DFT results

According to r²SCAN with HSE06 band edges, a substitutional Au impurity at the Si site (Au_{Si}) in zinc-blende GeSi (remark: unreliable, as a larger cell changes the relaxation energy greatly) has a Franck-Condon shift d_FC for capture of a hole by a center of charge -1 of 0.15 eV.

At the PBEsol (partly with r²SCAN force constants) + T-matrix level, a substitutional Zr impurity at the Si site (Zr_{Si}) in 4H-silicon carbide (4H polytype, quasi-cubic (k) Si site, neutral) (remark: not checked against measurements; from a small supercell, whose images affect the defect strongly) shows a lowest phonon scattering resonance frequency (sharp or broad) from phase-shift analysis of 4.0 THz.